First-principles data

InGaZnO4 (indium gallium zinc oxide) (P2/m), pair made of a Hf atom occupying an In lattice site and a vacancy on the O sublattice, with cation ordering, the In site having 6 O at 2.19 Å on average and the O site 1 Ga + 3 In at 2.15 Å on average, spin moment 0 μB at charge +3 and 1 μB at charge +2 / DD-r²SCAN (remark: one charge is never the lowest (negative U); the pair isn't bound at some charges; such barriers missed their lab check, and real ones can be far lower) / hole capture barrier Eb (classical, CCD, initial charge state q = +2) 1.04 eV
monoclinic HfO2, Te atom occupying an O lattice site, 4-coordinate O site, mean O–Hf bond length 2.20 Å, spin-only moments 0 μB (charge +4) and 1 μB (charge +3) / HSE06 (remark: it has rearranged away from the named sites; one charge is never the lowest (negative U); an unsure charge correction; the host also self-traps holes; such barriers missed their lab check, and real ones can be far lower) / hole capture barrier Eb (classical, CCD, initial charge state q = +3) 0.35 eV / Eb (Marcus), hole capture, q = +3 0.33 eV
diamond cubic Si (Fd-3m), Tl on Si's site, net spin 1 μB at charge 0 and 0 μB at charge -1 / HSE06 (remark: from an extrapolated curve; such barriers missed their lab check, and real ones can be far lower) / classical electron capture barrier at charge 0 from the configuration coordinate diagram 0.93 eV / hole capture barrier Eb (classical, CCD, initial charge state q = -1) 0.14 eV
wurtzite GaN (P63mc), pair made of a B atom occupying a Ga lattice site and a vacancy on the Ga sublattice, total magnetic moment 2 μB for q = +1 and 3 μB for q = 0 / HISS (remark: the same atoms are lower as another defect; may be a broken-symmetry spin state; the spin is unsure; such barriers missed their lab check, and real ones can be far lower) / hole capture barrier Eb (classical, CCD, initial charge state q = 0) 0.12 eV / Eb (Marcus), hole capture, q = 0 0.14 eV
corundum (Al2O3), Se atom occupying an O lattice site, total magnetic moment 0 μB for q = +2 and 1 μB for q = +1 / HSE06 (remark: one charge is never the lowest (negative U); a lower electronic state was found; one vibration describes it poorly; such barriers missed their lab check, and real ones can be far lower) / classical electron capture barrier at charge +2 from the configuration coordinate diagram 2.09 eV / Marcus barrier height for electron trapping at the defect with charge +2 1.12 eV / hole capture barrier Eb (classical, CCD, initial charge state q = +1) 0.01 eV / Eb (Marcus), hole capture, q = +1 0.00 eV
zinc-blende SiGe, pair made of a Ga atom occupying a Si lattice site and a vacancy on the Si sublattice, ordered-alloy cell, N↑ − N↓ equivalent to 1 μB with defect charge -2 and 0 μB with defect charge -3 / DD-r²SCAN (remark: the same atoms are lower as another defect; the pair isn't bound at some charges; such barriers missed their lab check, and real ones can be far lower) / classical electron capture barrier at charge -2 from the configuration coordinate diagram 0.01 eV / Marcus barrier height for electron trapping at the defect with charge -2 0.01 eV / Eb (Marcus), hole capture, q = -3 1.53 eV
beta-Si3N4, Sb atom occupying a N lattice site, 3-coordinate N site, mean N–Si bond length 1.74 Å, spin-only moments 0 μB (charge -2) and 1 μB (charge -3) / DD-r²SCAN (remark: it has rearranged away from the named sites; one charge is never the lowest (negative U); such barriers missed their lab check, and real ones can be far lower) / classical electron capture barrier at charge -2 from the configuration coordinate diagram 0.00 eV / Marcus barrier height for electron trapping at the defect with charge -2 0.00 eV
bixbyite In2O3 (Ia-3), Cr atom occupying an In lattice site, 6-coordinate In site, mean In–O bond length 2.19 Å, spin-only moments 1 μB (charge +2) and 2 μB (charge +1) / HSE06 (remark: such barriers missed their lab check, and real ones can be far lower) / classical electron capture barrier at charge +2 from the configuration coordinate diagram 0.10 eV / Marcus barrier height for electron trapping at the defect with charge +2 0.15 eV
α-quartz SiO2 (P3221), Pt atom occupying a Si lattice site, total magnetic moment 1 μB for q = -3 and 0 μB for q = -4 / DD-r²SCAN (remark: one charge is never the lowest (negative U); an unsure charge correction; one vibration describes it poorly; such barriers missed their lab check, and real ones can be far lower) / classical electron capture barrier at charge -3 from the configuration coordinate diagram 0.01 eV / Marcus barrier height for electron trapping at the defect with charge -3 0.00 eV
β-Ga2O3, Ni atom occupying a Ga lattice site, 6-coordinate Ga site, mean Ga–O bond length 2.00 Å, spin-only moments 0 μB (charge +1) and 1 μB (charge 0) / HISS (remark: the host also self-traps holes; such barriers missed their lab check, and real ones can be far lower) / hole capture barrier Eb (classical, CCD, initial charge state q = 0) 0.00 eV / Eb (Marcus), hole capture, q = 0 0.00 eV
diamond-cubic Ge, pair made of a substitutional C dopant and a monovacancy, total magnetic moment 1 μB for q = -1 and 2 μB for q = -2 / HISS (remark: the spin is unsure; from an extrapolated curve; such barriers missed their lab check, and real ones can be far lower) / classical electron capture barrier at charge -1 from the configuration coordinate diagram 0.25 eV
HfZrO4 (hafnium zirconium oxide) (Pc), vacancy on the Zr sublattice, spin magnetic moments of 0 and 1 μB in charge states -2 and -3, respectively, metastable in charge state -3 / DD-r²SCAN (remark: a lower electronic state was found; one charge is never the lowest (negative U); one vibration describes it poorly; from an extrapolated curve; such barriers missed their lab check, and real ones can be far lower) / classical electron capture barrier at charge -2 from the configuration coordinate diagram 0.04 eV / Marcus barrier height for electron trapping at the defect with charge -2 0.01 eV
4H-SiC, pair made of a F atom occupying a C lattice site and a vacancy on the Si sublattice, at the hexagonal C site and the quasi-cubic Si site, total magnetic moment 0 μB (charge -1) and 1 μB (charge -2), metastable state of charge -2 / HSE06 (remark: such barriers missed their lab check, and real ones can be far lower) / classical electron capture barrier at charge -1 from the configuration coordinate diagram 0.01 eV / Marcus barrier height for electron trapping at the defect with charge -1 0.02 eV
wurtzite AlN (P63mc), Ru atom occupying an Al lattice site, total magnetic moment 1 μB for q = +2 and 0 μB for q = +1 / r²SCAN (remark: such barriers missed their lab check, and real ones can be far lower) / hole capture barrier Eb (classical, CCD, initial charge state q = +1) 0.00 eV / Eb (Marcus), hole capture, q = +1 0.00 eV
HfSiO4 (I41/amd), Al atom occupying a Si lattice site, total magnetic moment 2 μB for q = +1 and 1 μB for q = 0 / HISS (remark: the same atoms are lower as another defect; from an extrapolated curve; such barriers missed their lab check, and real ones can be far lower) / hole capture barrier Eb (classical, CCD, initial charge state q = 0) 0.07 eV / Eb (Marcus), hole capture, q = 0 0.07 eV
cubic InP (F-43m), O atom occupying a P lattice site, total magnetic moment 0 μB for q = +1 and 1 μB for q = 0 / HSE06 (remark: such barriers missed their lab check, and real ones can be far lower) / classical electron capture barrier at charge +1 from the configuration coordinate diagram 0.02 eV / Marcus barrier height for electron trapping at the defect with charge +1 0.02 eV / Eb (Marcus), hole capture, q = 0 2.14 eV
monoclinic ZrO2 (P21/c), Co atom occupying a Zr lattice site, total magnetic moment 4 μB for q = -1 and 3 μB for q = -2 / HSE06 (remark: such barriers missed their lab check, and real ones can be far lower) / classical electron capture barrier at charge -1 from the configuration coordinate diagram 1.24 eV / Marcus barrier height for electron trapping at the defect with charge -1 1.26 eV
ZB GaAs, Re atom occupying a Ga lattice site, total magnetic moment 1 μB for q = +1 and 0 μB for q = 0 / HSE06 (remark: such barriers missed their lab check, and real ones can be far lower) / hole capture barrier Eb (classical, CCD, initial charge state q = 0) 0.15 eV / Eb (Marcus), hole capture, q = 0 0.14 eV
CuAu-I ordered InGaAs2 (P-4m2), vacancy on the Ga sublattice, total magnetic moment 1 μB for q = -2 and 0 μB for q = -3 / HISS (remark: such barriers missed their lab check, and real ones can be far lower) / classical electron capture barrier at charge -2 from the configuration coordinate diagram 0.03 eV / Marcus barrier height for electron trapping at the defect with charge -2 0.02 eV / Eb (Marcus), hole capture, q = -3 0.16 eV